Crystal & Space group & Case & Theory & Average volume per atom [Å³ per atom] \\
\hline
Nb-Mo-Ir-Pt compound Nb2Mo4IrPt & Pm, no. 6 & - & LDA & 15 \\
Ge1 O4 Si1 & Cmmm, no. 65 & -1% uniaxial deformation along [001] & PBE+D3(BJ) & 9 \\